According to r2SCAN+D3(BJ), neutral gallium on the selenium site (Ga$_{Se}$) (site 2 of 3) in Ga$_8$TeSe$_3$S$_4$ [Pm] (vs. pure elements, 32 atoms/cell) has a formation energy of 3.29 eV.